Calculated properties

r2SCAN gives double perovskite La2CoFeO6 (P21/c) an energy relative to competing phases of 13 meV atom⁻¹ and an atomisation energy per atom of 6.11 eV/atom. r2SCAN predicts that Rb3YP2 (Ibam) has a net magnetization of 0.00 μB/atom. r²SCANh gives LiAs5O12 (Cm) a ΔH_f of -1.32 eV/atom. r2SCAN gives LaPtAl3 (I4mm) a ΔH_f of -0.92 eV/atom. PBE predicts that Cs2PtBr6 (Fm-3m) (without spin polarization) has a ΔH_f of -1.07 eV/atom. HSE06 gives TlCaBiF6 (P-6) a calculated lowest direct bandgap of 4.12 eV and a volumetric mass density of 7.06 g/cm³. r2SCAN predicts that Ta4SbAs3 (C2) (no spin) has a volume per atom of 18.3 Å³ per atom. PBE predicts that ZrIr (Cmcm) has a ΔH_f of -0.88 eV/atom.